Within PET-MAD-S 1.6 (machine-learned potential), LaYSc2Au4Ga4 in C2/m is found to have a V/N of 20 A^3/atom.
Within r2SCAN meta-GGA, InLaScSn in F-43m is found to have a V/N of 27 A^3/atom.
Within TM, BaCa3Se4 in Cmmm is found to have a m_h* (harmonic average over directions) of 0.474 m_e.
Within r²SCAN+D3(BJ)-ATM, Mo7Ti in P4/mmm is found to have a V/N of 15 A^3/atom.
Within PET-OMAD-S (machine-learned potential), CdIn6W3Zn2 in Fmmm is found to have a Voigt–Reuss–Hill shear modulus of 75.24 GPa, a modulus of elasticity (Hill average) of 190.5 GPa, a Poisson's ratio (Hill) of 0.266, an isotropic aggregate V_P of 4.549 km/s, a transverse sound velocity v_t of the polycrystalline aggregate of 2.570 km/s and a Debye temperature Θ_D from the average sound velocity of 324.6 K.
Within PET-OMat-S (machine-learned potential), Ca2GaIn3Te8 in Pm (+1.2% biaxial strain in the (010) plane) is found to have a frequency of the lowest Γ-point optical mode (negative values denote imaginary frequencies) of 18.96 cm⁻¹.
Br6GeScTl in P312 was studied in r2SCAN meta-GGA (remark: doubtful), where its electron band mass equals 3.07 m_e.
Within r2SCAN meta-GGA, tantalum(III) nitride in P-62m (at 6 GPa) is found to have an a-axis lattice constant of 5.169 angstrom, a c-axis length of 2.894 angstrom, a volumetric mass density of 14.51 g cm⁻³, an average nearest-neighbor distance of 2.071 angstrom, a d_min(Ta–first shell) of 2.032 angstrom and a distance from Ta to its farthest first-shell neighbor of 2.151 angstrom. When TaN (ε, hexagonal, P-62m) at ambient pressure is measured, a = 5.191, c = 2.906 Å and the density is 14.3 g/cm³.
CoNb2Ni3 in R-3m (at 7.5 GPa) was studied in DFT (PBEsol) (remark: without LO-TO splitting), where its top zone-centre optical mode equals 420 cm⁻¹.
Within optB88-vdW, ZnGe in Cm (remark: doubtful: it includes the strain energy of another functional's geometry) is found to have a formation energy per atom of 0.2 eV per atom.
Br4VZn in C2/m (on the lattice of VCdBr4) was studied in DFT-LDA, where its largest atomic spin magnetic moment equals 2.565 Bohr magnetons.
half-Heusler GeIrTa (-1% biaxial strain in the (110) plane) was studied in PET-MAD-S 1.6 (machine-learned potential), where its V/N equals 18 A^3/atom.
Within HSE06 hybrid DFT, Pb5Se3Te2 in R3m is found to have a formation energy per atom of -0.4 eV per atom.
Within optPBE-vdW, AuSiSr in P-6m2 is found to have a Debye temperature Θ_D from the average sound velocity of 229.7 K.
Within rSCAN, MgPdZn2 in I4/mmm is found to have a density of electronic states g(E) within roughly 0.2 eV on either side of the Fermi level of 0.209 states/eV per atom and a mean carrier speed at the Fermi energy of 10.56 10⁵ m/s.
Within SevenNet-0 (machine-learned potential), RbPbIrH6 in F-43m is found to have a V/N of 13 A^3/atom.
Within r2SCAN meta-GGA, magnesium carbodiimide in Pnma is found to have a formation energy per atom of -0.8 eV per atom. In experiments on MgCN2 (R-3m), the formation enthalpy is -0.654 eV/atom (298 K).
Al3Pt in P2_1/m was studied in DFT-LDA, where its V/N equals 15 A^3/atom.
AlIn2N4Sc in Cmmm was studied in DFT (PBEsol), where its V/N equals 11 A^3/atom.
B2 LuZn in Pm-3m was studied in MACE-MPA-0 (machine-learned potential), where its formation energy per atom equals -0.4 eV per atom.
O4SnTi in I4_1md was studied in PET-MAD-S 1.6 (machine-learned potential), where its V/N equals 11 A^3/atom.
CN3NbTi3 in P4/mmm was studied in DFT (PBEsol), where its bulk elastic modulus equals 304 GPa.
Within r2SCAN meta-GGA, MgSe7Y4 in Cm (+3% uniaxial strain along [010], other dimensions held) (remark: doubtful: this method may have relaxed the cell to another structure than the given one) is found to have a static relative permittivity of 24.
AuLaO2 in P21/m was studied in DFT (PBEsol), where its volumetric mass density equals 8.072 g cm⁻³, its average nearest-neighbor distance equals 2.096 angstrom, its a-axis lattice constant equals 6.295 angstrom, its b-axis lattice constant equals 3.852 angstrom, its c-axis length equals 6.672 angstrom and its conventional unit-cell parameter β equals 110.7 °.